{"compound": "monoclinic Pb3Sn2Se2Te3", "space_group": "C2/m, #12", "system": "(100) surface plane, 19.1 Å film", "method": "SCAN+rVV10", "remark": "doubtful: it includes the strain energy of another functional's geometry", "surface energy σ [J m⁻²]": 0.5}
{"compound": "rhombohedral LiZrCu3Au", "space_group": "R3m, #160", "method": "DFT (PBEsol)", "remark": "doubtful: the cell and its end members may not have kept one structure", "energy of mixing ΔE_mix (reference states: LiZrCu4 and LiZrAu4, both in space group F-43m) [meV per atom]": -52.45}